crystal; space group; theory; remark; result
rhombohedral CuCo3; R-3m; r²SCAN; -; "width of hyperbolic range 0.00 eV; mean interband ε2 from 800 to 2500 nm 32"
monoclinic TiNpSr2O6; C2/m; HSE06; -; calculated band gap 2.9 eV
La2ZrIr3Ge4; P-4m2; r²SCAN; -; "states at the Fermi level per eV per atom of its element (La 5d) 0.51; states at the Fermi level per eV per atom of its element (La 4f) 0.11; states at the Fermi level per eV per atom of its element (Zr 4d) 0.74; states at the Fermi level per eV per atom of its element (Ir 5d) 0.61; states at the Fermi level per eV per atom of its element (Ge 4s) 0.045; states at the Fermi level per eV per atom of its element (Ge 4p) 0.36"
orthorhombic CoMn3; Immm; r²SCAN; -; bulk modulus 113 GPa
monoclinic PaPr2Rb2Se6; C2/m; r2SCAN+rVV10; -; "electron mass (at 12° from the normal to the bc plane) 1.3 m_e; electron mass (along b) 1.5 m_e; electron mass (at 12° from c) 2.0 m_e"
KPb2NpBr8; P2/m; r2SCAN+rVV10; -; energy of formation -1.4 eV/atom
orthorhombic IrNi3La3; Cmcm; r²SCAN; -; "states at the Fermi level per eV per atom of its element (La 5d) 0.58; states at the Fermi level per eV per atom of its element (La 4f) 0.056; states at the Fermi level per eV per atom of its element (Ni 3d) 0.54; states at the Fermi level per eV per atom of its element (Ir 5d) 0.63"
hexagonal PtNi6V; P-6m2; r²SCAN; -; "colour CIELAB (L*) 85; colour CIELAB (a*) 0.00; colour CIELAB (b*) 2; colour CIELAB (C*) 2"
tetragonal GdSmLi2F8; I-4; r²SCAN; -; site moments without the 4f moments of Sm (Gd) 6.87 μB
cubic WYBaNaO6; F-43m; r²SCAN; -; "nearest neighbours (W–O) 1.92 Å; nearest neighbours (Y–O) 2.23 Å; nearest neighbours (Ba–O) 2.94 Å; nearest neighbours (Na–O) 2.94 Å"
FeCu2; I4/mmm; r²SCAN; -; "interband ε2 (3 eV) 13; interband ε2 (5 eV) 5.5"
Zr5FeRu4; P4/mmm; r²SCAN; -; "shear modulus 82.4 GPa; Young's modulus 214 GPa; Poisson ratio 0.30; density 8.89 g/cm³; hydrostatic bulk modulus 179 GPa; universal anisotropy index 0.53"
cubic AlGaIrCo; F-43m; r²SCAN; -; "reflectance (450 nm) 45 %; reflectance (550 nm) 51 %; reflectance (633 nm) 58 %; reflectance (650 nm) 58 %"
tetragonal Fe2Ta3; P4/mmm; r²SCAN; -; "reflectance (450 nm) 54 %; reflectance (550 nm) 54 %; reflectance (633 nm) 54 %; reflectance (650 nm) 55 %"
monoclinic PbBa3O4; C2/m; r²SCAN; -; bulk modulus 58 GPa
RhSBr; F-43m; r²SCAN; -; energy of formation -0.6 eV/atom
tetragonal Pt2CoCr; I4/mmm; r²SCAN; -; largest spin moment within a sphere 2.97 μB
Y2RhIr; Fm-3m; r²SCAN; -; "states at Fermi level with spin-orbit coupling 0.33 per eV per atom; cohesive energy with spin-orbit coupling 5.83 eV/atom"
hexagonal AgSrAs; P63/mmc; r2SCAN + spin-orbit coupling; -; "valence spin splitting 0.00 meV; valence spin splitting coefficient α 0.00 eV Å; conduction spin splitting 0.00 meV; conduction spin splitting coefficient α 0.00 eV Å"
orthorhombic TaGaO4; Pna21; r²SCAN; -; "electrons per atom (filled shells, Ga 4s) 0.5; band centre from the valence band top (filled shells, Ga 4s) -5.67 eV; electrons per atom (filled shells, Ga 4p) 0.7; band centre from the valence band top (filled shells, Ga 4p) -3.69 eV; electrons per atom (filled shells, Ta 5d) 2.3; band centre from the valence band top (filled shells, Ta 5d) -3.73 eV"
triclinic C30H24N4; P-1; r2SCAN+rVV10; -; "elastic constant (C44) 6.1 GPa; elastic constant (C55) 4.4 GPa; elastic constant (C66) 5.9 GPa; elastic constant (C14) 2.0 GPa; elastic constant (C15) -0.2 GPa; elastic constant (C16) -3.7 GPa"
rhombohedral Ga4Rh3; R-3m; r²SCAN; -; "unscreened plasma energy of free electrons 5.33 eV; least unscreened plasma energy over polarisations 4.21 eV; lowest plasmon 18.95 eV; plasmonic quality −ε1/ε2 at 633 nm 0.22; sunlight absorbed by an opaque piece 41 %; daylight through a 10 nm film 28 %"
La8AsSe4S3; R-3m; r2SCAN+rVV10; metallic, and in good metals electrons carry most of the heat; "bulk over shear modulus 1.90; longitudinal sound speed 4.67 km/s; transverse sound speed 2.60 km/s; mean sound speed 2.89 km/s; Debye temperature 286 K; minimum lattice thermal conductivity 0.61 W/(m K)"
cubic SnCr2Te4; Fd-3m; HSE06; -; calculated band gap 0.0 eV